According to DFT (r2SCAN), Li2Si2O5 (#60) has a magnetic moment of 0.00 μB per atom. According to DFT (r2SCAN), Zr6NbS8 (#187) has a magnetic moment of 0.00 μB per atom. According to DFT (r2SCAN), Y3GeS2 (#151) has a magnetic moment of 0.00 μB per atom. At the r2SCAN+rVV10 level, KTlIn2TeSe3 (#5) shows a magnetic moment of 0.00 μB per atom. At the r2SCAN+rVV10 level, Ba3TiTe5 (#44) shows a magnetic moment of 0.06 μB per atom. At the r2SCAN+rVV10 level, KNaPd3PtSe6 (#156) shows a magnetic moment of 0.00 μB per atom. According to DFT (r2SCAN), TiV3Mo2Si2 (#5) has a magnetic moment of 0.06 μB per atom. At the DFT (r2SCAN) level, RuIr3O8 (#71) shows a magnetic moment of 0.04 μB per atom. According to DFT (r2SCAN), SrAl2O(BO3)2 (#155) has a magnetic moment of 0.00 μB per atom. According to DFT-PBEsol, rutile RhO2 has a magnetic moment of 0.00 μB per atom. According to r2SCAN+rVV10, Cu2In2Te3I2 (C2) has a magnetic moment of 0.00 μB per atom. According to r2SCAN0, CH2O2F2·HF (#2) has a magnetic moment of 0.00 μB per atom. At the DFT (r2SCAN) level, normal spinel Mg2SnO4 shows a magnetic moment of 0.00 μB per atom. At the DFT (r2SCAN) level, Hf2Zr3C3 (#194) shows a magnetic moment of 0.00 μB per atom. According to revTPSS, MoFe5Al2 (#166) (remark: the magnetic order is undecided) has a magnetic moment of 0.49 μB per atom. According to DFT (r2SCAN), AgGa2Si2As5 (#9) has a magnetic moment of 0.00 μB per atom. According to r2SCAN+rVV10, SbNOF6 (#146) has a magnetic moment of 0.00 μB per atom. At the DFT (r2SCAN) level, LiNi7O8 (#2) (remark: the magnetic order is undecided) shows a magnetic moment of 0.00 μB per atom. According to r2SCAN+rVV10, ordered GeSe0.75S0.25 (#160) has a magnetic moment of 0.00 μB per atom. According to HSE06+D3, SnPTe3 (#148) has a magnetic moment of 0.00 μB per atom. At the DFT-PBEsol level, Ti2SnC MAX phase (#194) shows a magnetic moment of 0.00 μB per atom. According to DFT (r2SCAN), GePo7O16 (C2/c) has a magnetic moment of 0.00 μB per atom. According to r2SCAN+rVV10, TiOS (P213) has a magnetic moment of 0.00 μB per atom. At the DFT (r2SCAN) level, BaW2ReN6 (#38) shows a magnetic moment of 0.00 μB per atom.